First-principles data

compound, space group, case, theory, result
ordered MoSe0.5Te1.5, #10, "As atom occupying a Se lattice site, 1 in 4", HSE, calculated largest gap near EF 0.352 eV; calculated HOMO-LUMO energy gap ΔEHL 0.000 eV
Tl2LaNaI6, #146, "Zn atom occupying a Na lattice site, 1 in 4", HISS, calculated largest gap near EF 1.722 eV; calculated HOMO-LUMO energy gap ΔEHL 1.379 eV; cell spin magnetic moment 1 μ_B; highest spin magnetic moment among all atomic sites 0.318 μ_B
Ga2SeS, -, "neutral Ga vacancy (next to 1 Ga, 2 S and 1 Se) in a sheet, 32-atom cell", PBEsol+D3, calculated largest gap near EF 1.758 eV; calculated HOMO-LUMO energy gap ΔEHL 0.000 eV
Bi2Sr2O2S3, #12, "P atom occupying a S lattice site (10-fold site), 1 in 9", r²SCAN, calculated largest gap near EF 1.641 eV; calculated HOMO-LUMO energy gap ΔEHL 0.000 eV